diamond (carbon), Mg on a lattice site, charge 0, spin 1, about C3v symmetry, nucleus: C with 3 C at 1.48 to 1.49 Å and 1 Mg at 1.86 Å, with the most spin, mean of 3 alike by HSE → isotropic ¹³C hyperfine coupling a 31.4 MHz, axial ¹³C hyperfine coupling b (A∥ = a + 2b) 25.9 MHz, net spin on the atom (in its Voronoi cell) 0.416 electrons, net s spin on the atom (in its PAW sphere) 0.018 electrons, net p spin on the atom (in its PAW sphere) 0.279 electrons
clean monoclinic HfO₂(1̄11) slab, F atom (in C4F5; bonded to C, and to Hf of the surface) of reacted hexafluorobutadiene (split into C4F5 (on Hf and O) and F (on Hf)), surface concentration Γ = 0.76 nm⁻² by r2SCAN+rVV10 (remark: other products may be lower) → bond length F-C 1.41 Å, bond length F-Hf (to the surface) 2.39 Å, height above the adsorbate-free surface's top heavy atom 1.4 Å
wurtzite GaN (space group P63mc), F on N's site next to a vacancy of Ga, charge 0, spin 1/2, about C1 symmetry, nucleus: Ga with 4 N at 1.92 to 1.95 Å, 1.92 Å from the atom with the most spin by PBEsol on HSE06 geometries (remark: the isotropic part lacks core polarization) → isotropic ⁶⁹Ga hyperfine coupling a -80.6 MHz, axial ⁶⁹Ga hyperfine coupling b (A∥ = a + 2b) 1.03 MHz
Sn_i in amorphous AlN, net charge 0, mean of per-cell minimum-energy sites by r2SCAN+rVV10 on r2SCAN geometries (remark: not checked against measurements; a learned potential made the glass; the glass settled further in some cells) → solution energy (against bulk Sn) 2.42 eV, solution energy (against a free Sn atom) -0.96 eV
RhSi (space group Pnma), free-standing 0.31 nm thick (010) film, 2 atomic layers, 300 K, current along [100] by PBEsol on rescaled r2SCAN geometries (remark: not checked against measurements; very sensitive to the Fermi level) → ballistic conductance per width 1.71 G₀/nm, ballistic conductance per cross-sectional area 0.431 ×10¹⁵ S/m², ratio to the bulk's ballistic conductance per area 3.61, ratio to the bulk's conductivity (at the same constant relaxation time) 7.53
amorphous InGaZnO4 of low density (5.53 g/cm³), Ga atom (bonded to 5 O; 3.57 Å from the defect) at interstitial H (charge +1; as a hydroxyl; nearest metals In at 2.5 Å, Zn at 2.6 Å, In at 2.6 Å, Zn at 2.7 Å and Ga at 2.9 Å) by r²SCAN (remark: such values missed their lab check; a learned potential made the glass; includes a lasting rearrangement of the glass) → quadrupole coupling C_Q of ⁷¹Ga 8.6 MHz, field-gradient asymmetry η 0.53
the aqueous cleavage of the Si-H bond of Si(GeH3)3-H (a cluster model of SiGe) by water, 3 further explicit waters, in pure water, associative path by r2SCAN-D4/SMD//B3LYP-D4 (remark: this method missed its lab check; the change with temperature is unreliable) → log10 of the Eyring rate per bond in s⁻¹ (80 °C, in pure water) -6.2, log10 of the Eyring rate per bond in s⁻¹ (160 °C, in pure water) -4.3
gaseous BiF3⁺, doublet, cation of: bismuth trifluoride by ωB97X-D3(BJ) → Bi-F distance (center to ligand) 1.953 Å, F-Bi-F angle 106 degrees
tetragonal Ru₂Al₃ (space group I4/mmm, tetragonal), O interstitial by LAK + defect scattering theory (remark: not checked against measurements) → residual resistivity in the dilute limit (averaged over directions) 24.5 μΩ cm per at.%
amorphous In-Ga oxide (In:Ga = 3:1), O atom (neighbours Ga at 1.84 Å (which has 4 O), In at 2.10 Å (6 O), In at 2.17 Å (6 O); 2.51 Å from the defect) at an O vacancy (charge 0; the missing O was bonded to 1 In and 2 Ga; nearest metals Ga at 1.5 Å, In at 1.9 Å, Ga at 2.4 Å, Ga at 2.7 Å and Ga at 3.5 Å) by r2SCAN ΔSCF (remark: not checked against measurements; a learned potential made the glass) → core-level O 1s binding-energy shift (relative to its element's mean in the defect-free film) -0.56 eV
ZrO₂ (polar orthorhombic Pca2₁) doped with La on 12.5% of the cation sublattice and charge-balanced by vacancies on 3.12% of O sites, unstressed, one Zr₂₈La₄O₆₂ special quasi-random structure, single-domain, long axis labelled 1, positive 3 along the polarization relative to the fluorite parent phase by r²SCAN (remark: not checked against measurements; the polar phase is strongly distorted) → elastic constant C44 65 GPa, elastic constant C55 54 GPa, elastic constant C66 73 GPa
uncovered (110) face of molybdenum, C atom (in C6H18HfN3; bonded to 3 H and N; C-N 1.45 Å) of the adsorbed product of the step Hf(NMe2)4 → Hf(NMe2)3* + NMe2*, surface concentration Γ = 0.89 nm⁻² by r2SCAN on r2SCAN+rVV10 geometries (remark: the product may have lower forms) → Bader charge of C (ground state) 0.40 e
gaseous tetraethoxotitanium (Ti(OEt)4), C atom (bonded to 3 H and C; one of 4 alike), single molecule in vacuum by HSE06 ΔSCF on r2SCAN+rVV10 geometries → core-level C 1s binding energy (from the vacuum level, calibrated to one measured line) 290.43 eV, core-level C 1s binding-energy shift (relative to C bonded to 4 H in gaseous CH4) -0.41 eV
hexagonal pentatitanium trisilicide (Ti₅Si₃) (space group P6₃/mcm, hexagonal), no deviation from stoichiometry by RPBE + transition-state theory with r2SCAN vibrations (remark: the same calculation in r2SCAN missed its lab check on diffusion in compounds; a lower path may exist) → Arrhenius activation energy at 300 °C of the net-transport (not tracer) diffusivity of Ti (in the basal plane) 5.14 eV, log10 of the net-transport (not tracer) diffusivity of Ti in cm²/s at 100 °C (in the basal plane) -67.9, log10 of the net-transport (not tracer) diffusivity of Ti in cm²/s at 300 °C (in the basal plane) -43.7, log10 of the net-transport (not tracer) diffusivity of Ti in cm²/s at 400 °C (in the basal plane) -37.0
cubic aluminum phosphide, In replacing Al, neutral point defects, number density 1·10²⁰ cm⁻³ by PBEsol (partly with r2SCAN force constants) + T-matrix and Boltzmann transport (remark: the same calculation in r2SCAN missed its lab check) → mean phonon-defect scattering rate (1 THz) 0.68 ns⁻¹, mean phonon-defect scattering rate (1.5 THz) 7.6 ns⁻¹, mean phonon-defect scattering rate (2 THz) 150 ns⁻¹, mean phonon-defect scattering rate (3 THz) 68 ns⁻¹, mean phonon-defect scattering rate (4 THz) 50 ns⁻¹, mean phonon-defect scattering rate (6 THz) 44 ns⁻¹
bare TiN(100), ordered monolayer of the phosphonic acid C11H25O3P (R-PO(OH)2 → RPO3H* + ½ H2, R = undecyl), 4.48 molecules per nm², 2 per cell by r2SCAN+rVV10 on rev-vdW-DF2 geometries (remark: not checked against measurements) → reaction energy per molecule (from the uncoated surface and the gas, negative if favourable) -4.29 eV, work function of the uncoated surface 2.78 eV
amorphous phase of In-Ga-Zn-O with 1:3:2 cation stoichiometry, O atom (bonded to 1 Ga and 3 Zn; 3.00 Å from the defect) at an O vacancy holding one H (charge +1; as H on metal; the missing O was bonded to 1 In, 1 Ga and 2 Zn; nearest metals Ga at 1.7 Å, Zn at 2.1 Å, Zn at 2.3 Å, In at 2.8 Å and Ga at 3.5 Å) by LAK on r2SCAN geometries (remark: such values missed their lab check; a learned potential made the glass) → quadrupole coupling C_Q of ¹⁷O 2.73 MHz
gaseous Ga(allyl)Me2⁻, doublet, anion of: (allyl)dimethylgallium by ωB97X-D3(BJ) → shortest Ga-C distance (center to ligand) 2.034 Å, longest Ga-C distance (center to ligand) 3.742 Å, C-Ga-C angle 111 degrees, smallest C-Ga-allyl angle 91 degrees, largest C-Ga-allyl angle 98 degrees
TaN(101̄1) surface reaction CH₃CHC* → CH₂CHC* + H* (ε phase, N-terminated slab) by harmonic transition-state theory on r2SCAN+rVV10//rev-vdW-DF2 (remark: the same calculation in rev-vdW-DF2 missed its lab check on barriers) → log10 of the forward rate constant in s⁻¹ (200 °C) 6.3, log10 of the forward rate constant in s⁻¹ (300 °C) 7.3, log10 of the forward rate constant in s⁻¹ (400 °C) 8.0, log10 of the backward rate constant in s⁻¹ (300 °C, per site at unit coverages) -0.9
an O vacancy with added 2 F near the interface of amorphous HfO2 on amorphous InGa3Zn2O8, 5.8 Å into the amorphous HfO2 from interface 1 by r²SCAN (remark: one site in one model; a lower structure may be missing; not checked against measurements) → binding energy (positive if bound) relative to 2 separate atoms of interstitial F 4.0 Å into the amorphous HfO2 (Fermi level at the VBM of amorphous InGa3Zn2O8) -0.65 eV, binding energy (positive if bound) relative to 2 separate atoms of interstitial F 4.0 Å into the amorphous HfO2 (Fermi level at mid-gap of amorphous InGa3Zn2O8) 1.50 eV, binding energy (positive if bound) relative to 2 separate atoms of interstitial F 4.0 Å into the amorphous HfO2 (Fermi level at the CBM of amorphous InGa3Zn2O8) 1.50 eV
ZrO₂ (polar orthorhombic Pca2₁) doped with Gd on 6.25% of the cation sublattice and charge-balanced by vacancies on 1.56% of O sites, (001) thin film, in-plane biaxial strain +1%, one Zr₃₀Gd₂O₆₃ quasirandom supercell, homogeneous ferroelectric switching along the polar/spacer layer-exchange path by r²SCAN (remark: the same calculation in r2SCAN+rVV10 missed its lab check; real films switch at far lower fields) → intrinsic coercive field from the path's steepest slope (forward) 5.7 MV/cm, intrinsic coercive field from the path's steepest slope (backward) 6.1 MV/cm
Ca-doped, O-deficient Pca2_1 ZrO₂ with Ca on 3.12% of cation sites and O vacancies on 1.56% (charge-compensating) plus 3.12% (uncompensated) of the O sites, unstressed, one Zr₃₁CaO₆₁ special quasi-random structure, single-domain, long axis labelled 1, positive 3 along the polarization relative to the fluorite parent phase by r2SCAN+rVV10 → clamped-ion piezoelectric constant e33 0.60 C/m², internal-strain part of the piezoelectric constant e33 -2.46 C/m², clamped-ion elastic constant C33 404 GPa
supported Pd_3 cluster on bare WC(0001), W-terminated, best structure from the search, no reaction with the substrate by GGA-PBEsol (remark: the same calculation in r2SCAN+rVV10 missed its lab check) → binding energy per atom against isolated adatoms (positive if bound) 0.10 eV, energy to detach one atom as an isolated adatom 0.22 eV, energy per atom relative to the bulk metal -0.56 eV, binding energy per atom against free atoms (positive if bound) 5.01 eV
unsupported 6-cation-layer (001) slab cleaved from ferroelectric o-Hf₀.₅Zr₀.₅O₂ (Pca21), polar axis: c, cation order: alternating Hf/Zr planes, H₂O uptake per face: 2 per 26 Å² cell, face labels: by as-cut polarization by r2SCAN on r2SCAN+rVV10 geometries (remark: the same calculation in r2SCAN+rVV10 missed its lab check; the film left that phase as it relaxed, and what it became depends on the search; rough, as the bare film leaves this phase) → energy change from the bare film (per H2O taken up, negative if favorable) -1.448 eV
bare Ru(0001) vs. methylated amorphous SiO₂ standing in for SiOCH, σ(Si-CH₃) = 2.8 nm⁻², σ(OH) = 1.4 nm⁻², initial uptake of (1-ethyl-1,4-cyclohexadiene)(ethylbenzene)ruthenium after the inhibitor aniline (100 Pa; a full layer wherever it stays), precursor partial pressure 10 Pa by transition-state theory on optB88-vdW//r2SCAN+rVV10 (no better than guessing on published processes) (remark: r2SCAN+rVV10 missed its lab check on sticking probabilities; first steps on ideal surfaces, not a film's selectivity; one patch of a glass that a learned potential made; the limits are for a further step that takes 1 s or no time; the slab may have a lower form; this approach missed its lab check on selectivity; uptake on Ru(0001) is rough; uptake on SiOCH is rough) → lower limit of log10 of the uptake rate on Ru(0001) over that on SiOCH (150 °C) 1.1, lower limit of log10 of the uptake rate on Ru(0001) over that on SiOCH (250 °C) 1.3, lower limit of log10 of the uptake rate on Ru(0001) over that on SiOCH (350 °C) 1.5, upper limit of log10 of the uptake rate on Ru(0001) over that on SiOCH (150 °C) 3.1, upper limit of log10 of the uptake rate on Ru(0001) over that on SiOCH (250 °C) 5.5, upper limit of log10 of the uptake rate on Ru(0001) over that on SiOCH (350 °C) 6.3
a Si dangling bond (backed by three N) near the interface of Si3N4 on the polar faces of Al0.25Ga0.75N, 5.1 Å into the amorphous Si3N4 from interface 2, the N face, (000-1), of Al0.25Ga0.75N against Si3N4, total charge +1, reaction: Si-H + H on an anion → bare Si + H2 by r²SCAN (remark: one path at one site in one model; the H2 is bound to the site; the reactants have a lower arrangement; only H's modes are counted; not checked against measurements) → zero-point correction to the forward barrier (with hydrogen) -0.152 eV, zero-point correction to the forward barrier (with deuterium) -0.107 eV, zero-point correction to the reverse barrier (with hydrogen) 0.019 eV, zero-point correction to the reverse barrier (with deuterium) 0.014 eV, zero-point correction to the reaction energy (with hydrogen) -0.171 eV, zero-point correction to the reaction energy (with deuterium) -0.121 eV
a free-standing (001) film of 2 cation layers cut from β (C2/m) Ga2O3, indexed on a 12.2 × 3.0 × 5.8 Å cell, bare by HSE06 on r2SCAN+rVV10 geometries (remark: not checked against measurements; the film left that phase as it relaxed, and what it became depends on the search) → excess energy per surface area (mean of both faces, relative to the crystal) 0.749 J/m², energy relative to the bulk β (C2/m) phase 435.5 meV per cation, magnitude of the difference between its faces' vacuum levels 0.00 eV
the gas-phase dissociative ionization e⁻ + SiMe(NH2)2 → SiMe(NH2) + NH2⁺ + 2 e⁻ by B2GP-PLYP-D3(BJ)//ωB97X-D3(BJ) (remark: not checked against measurements) → thermochemical threshold energy at 0 K 13.90 eV
phosphorus at the coincidence-lattice interface of rhodium (111) with the titanium-terminated (111) face of TiN, solute coverage 1 atom per 1.00 nm², 16:13 coincidence cell, 13.9° rotation, TiN strained -0.4% and -0.4% by RPBE (remark: the same calculation in r2SCAN missed its lab check; an idealized interface, with no sites tried inside the TiN; the conductor would break within itself first) → Rice-Wang change in the work of separation per solute atom (negative if embrittling) (solute on the Rh fracture surface) -1.18 eV
clean (110) facet of W, reaction AlMe2(OiPr) → AlMe(OiPr)* + Me* (AlMe2(OiPr) = isopropoxodimethylaluminium) at a full inhibitor layer of bis(dimethylamino)dimethylsilane (bound by SiMe2(NMe2)2 → SiC4H12N* + C2H6N*; 1.3 per nm²), 1.48 nm² periodic slab model by r2SCAN+rVV10 (remark: not checked against measurements; from a constrained structure, not a true saddle; the inhibitors move aside, over an unknown barrier; the top may be a constrained point on the way into the layer) → transition-state energy (relative to the separated reactants) 0.82 eV, shift of the transition-state energy by the inhibitor (inhibited less uninhibited surface, each at its best site) 3.80 eV
reaction Ru(acac)* → Ru* + acac* on Ru(10-15), acac: acetylacetonate by r2SCAN+rVV10//rev-vdW-DF2 (remark: the same calculation in rev-vdW-DF2 missed its lab check) → activation barrier from the adsorbed reactant 0.61 eV
zinc oxide (ZnO), Al replacing Zn adjacent to N replacing O, charge 0, Cs symmetry, local vibrational mode: the 6th highest of 9, mainly a stretch of Zn-N by r²SCAN (remark: its lab check passed, but had no case like this; may lie within the host's longitudinal optical band) → harmonic wavenumber 602 cm-1